DFT results

| Compound | System | Functional | Remark | Initial-state In 1s core-level binding energy shift relative to the In average in the defect-free film [eV] | Initial-state In 1s core-level binding energy shift relative to the same atom in the defect-free structure [eV] |
|---|---|---|---|---|---|
| amorphous InGaZnO4 of low density (5.24 g/cm³) | In atom (with a share of the trapped electrons; neighbours O at 2.06, 2.09 and 2.25 Å; nearest metal In at 2.76 Å; 2.13 Å from the defect) at an O vacancy holding one H (charge -1; as H on metal; the missing O was bonded to 2 In and 2 Zn; nearest metals In at 1.5 Å, In at 2.1 Å, Zn at 2.5 Å, Zn at 2.6 Å and Ga at 3.9 Å) | r2SCAN | not checked against measurements; a learned potential made the glass; metals trap two of the electrons, and in HSE06 such forms are almost never as stable as charge +1; without the cell's charged background, about 0.2 eV higher per unit of positive charge; with the core hole its sign may differ | 0.61 | -0.51 |